Simulation summary

- CoIn2O4 (cobalt indate) [Fd-3m], neutral missing In atom, supercell size: 28 atoms: r2SCAN+rVV10 computed width of the largest electronic gap close to EF 0.257 eV, computed energy of the lowest unoccupied state relative to the highest occupied state 0.000 eV
- CuMnZr2 [P4/mmm]: PBEsol minimum optical phonon frequency ω_min at the Γ point (imaginary modes negative) 104.8 cm^-1